{"compound": "a-Si₃N₄ with F and NH after structural rearrangement", "system": "one impact of a neutral 25 eV Ar atom, incident along the normal, aimed at a point 0.1 Å from the highest Si atom, on a line that passes 0.69 Å from F 0.6 Å above the top and 0.10 Å from Si 0.8 Å below the top, slab at 0 K", "method": "RPBE on r2SCAN geometries", "remark": "not checked against measurements; one trajectory, not a mean; a learned potential made the glass", "energy of the relaxed post-impact slab and all outgoing species at rest, relative to the initial slab plus the isolated projectile [eV]": 3.48}
{"compound": "Si(100)-(2×1):F with one F per dimer Si atom", "system": "one impact of a neutral 15 eV Ar atom, incident along the normal, aimed at a point 0.1 Å from the highest atom, which is F, on a line that passes 0.11 Å from F 1.5 Å above the top and 0.60 Å from Si at the top, slab at 0 K", "method": "PBEsol on r2SCAN geometries", "remark": "not checked against measurements; one trajectory, not a mean", "energy of the relaxed post-impact slab and all outgoing species at rest, relative to the initial slab plus the isolated projectile [eV]": 3.27}
{"compound": "clean Cu(111)", "system": "one impact of a neutral 75 eV Ar atom, normal incidence, aimed 0.1 Å from the topmost Cu atom, impact parameters 0.10 Å to top-layer Cu and 1.36 Å to Cu lying 2.1 Å below the top, slab temperature 0 K", "method": "PBEsol on r2SCAN geometries", "remark": "not checked against measurements; the pseudopotentials make the closest collision's repulsion too high; a longer run might end differently; one trajectory, not a mean", "energy of the relaxed post-impact slab and all outgoing species at rest, relative to the initial slab plus the isolated projectile [eV]": 1.75}
{"compound": "bare p(2×2)-reconstructed Si₀.₅Ge₀.₅(100) surface with buckled dimers", "system": "one impact of a neutral 25 eV Ar atom, incident along the normal, aimed at a point 0.1 Å from the highest Si atom, on a line that passes 0.10 Å from Si 0.9 Å below the top and 1.97 Å from Ge 3.1 Å below the top, slab at 0 K", "method": "RPBE on r2SCAN geometries", "remark": "not checked against measurements; one trajectory, not a mean", "energy of the relaxed post-impact slab and all outgoing species at rest, relative to the initial slab plus the isolated projectile [eV]": 4.21}
{"compound": "free monolayer of h-BN", "system": "one impact of a neutral 75 eV Ar atom, incident along the normal, aimed at a point 0.1 Å from the highest B atom, on a line that passes 0.10 Å from B at the top and 1.38 Å from N at the top, slab at 0 K", "method": "r2SCAN+rVV10 on r2SCAN geometries", "remark": "not checked against measurements; one trajectory, not a mean", "energy of the relaxed post-impact slab and all outgoing species at rest, relative to the initial slab plus the isolated projectile [eV]": 16.35}
{"compound": "fluorinated monoclinic HfO2(-111), with 18.3 F per nm²", "system": "one impact of a neutral 5 eV F atom, incident along the normal, on a line that passes 1.14 Å from F 1.0 Å above the top and 1.30 Å from Hf 0.5 Å below the top, slab at 0 K", "method": "r2SCAN", "remark": "not checked against measurements; one trajectory, not a mean", "lasting energy change (of the relaxed slab holding the F and whatever left it, at rest, over the untouched slab and the free projectile) [eV]": -1.00}